Crystal; Symmetry; System; Method; Result
Ca2MgSbBi; Cmc21; (010) surface, 8.7 Å film; PBEsol; computed E_gap 0.32 eV
CaMgAgGa; F-43m; (110) surface, 4.9 Å film; PBEsol; DOS near E_F (about ±0.2 eV) 0.504 states/eV per atom